DFT results

PBE predicts that orthorhombic WMoO6 in Amm2, No. 38 (-1% biaxial strain in the (001) plane) has a theoretical VBM–CBM gap of 1.6 eV.
SevenNet-l3i5 (machine-learned potential) predicts that orthorhombic CaBaZr2O6 in Amm2, No. 38 has a formation energy per atom of -3.2 eV atom⁻¹.
r2SCAN+rVV10 gives cubic Mn3Pt in Pm-3m, No. 221 (remark: not the ground state) a net magnetic moment μ of 3.1 μ_B/atom.
PBE predicts that Pb2SnTiO6 in P4/mmm has an average nearest-neighbour interatomic distance of 2.164 Å, a unit-cell edge length a of 5.707 Å and a cell parameter along the c axis of 4.058 Å.
PET-MAD-S 1.6 (machine-learned potential) predicts that ZnCu2 in I4/mmm (-1% biaxial strain in the (001) plane) has a lowest optical phonon frequency at Γ (imaginary shown as negative) of 193.8 1/cm.
Stillinger-Weber (force field) gives monoclinic Cd3HgTe4 in Cm, No. 8 (-1% biaxial strain in the (100) plane) a strain energy of 1.682 meV/atom and an average in-plane normal stress (+ tensile, − compressive) of -0.798 GPa.
SevenNet-l3i5 (machine-learned potential) predicts that trigonal VMoN2 in P-3m1, No. 164 (+1% uniaxial strain along [0001]) has a strain energy of 2.129 meV/atom and a uniaxial stress σ (positive in tension) of 7.177 GPa.
PBEsol gives orthorhombic Hf3SiO8 in Immm, No. 71 (-1.5% biaxial strain in the (100) plane) a harmonic mean of the directional hole effective masses of 1.660 m0, a strain energy of 6.979 meV/atom and an average in-plane normal stress (+ tensile, − compressive) of -6.455 GPa.